Simulation summary

Calculations on HfSi3C4 [Amm2] (Pm-ordered) with evGW0@r2SCAN yield a threshold energy for strong absorption (10 per micrometer) of 3.246 eV, a R at 589 nm of 26.88 %, an index of refraction at 589 nm of 3.153, an optical extinction coefficient at a wavelength of 589 nm of 0.001, an index of refraction at 193 nm of 2.757 and an optical extinction coefficient at a wavelength of 193 nm of 1.929.